Calculated properties

Co2PtPd (space group Cmmm) by PET-OMat-S (machine-learned potential) (remark: without LO-TO splitting) → highest phonon wavenumber at q = 0 (without LO–TO splitting) 241 cm⁻¹
TiTaRu2 (space group P4/mmm), under biaxial strain of -1% in the (110) plane by PET-MAD-S 1.6 (machine-learned potential) → atomic volume 15.1 A^3/atom
CaF2 (space group Fm-3m) by LDA → reciprocal of the direction-averaged inverse hole effective mass 1.793 m_0
InAl2As3 (space group C222) by PBEsol → lattice parameter a 5.811 Å, lattice constant b 17.42 Å, c-axis length 5.809 Å, volumetric mass density 4.446 g/cc, mean nearest-neighbor separation 2.491 Å, minimum distance from Al to its nearest neighbors 2.464 Å
WMo2S4Se2 (space group Cm) by PBE+D3(BJ) → minimum distance from Mo to its nearest neighbors 2.393 Å, longest Mo bond length in the first coordination shell 2.538 Å
V3Fe3Co2 (space group P-4m2), +1% biaxial strain in the (001) plane by r2SCAN (remark: doubtful) → theoretical energy band gap 0.00 eV
Nb8N5 (space group P4/mmm) by MACE-MPA-0 (machine-learned potential) → atomic volume 12.8 A^3/atom
CsSrI3 (space group Pm-3m) by PBE+D3 → atomic volume 51.7 A^3/atom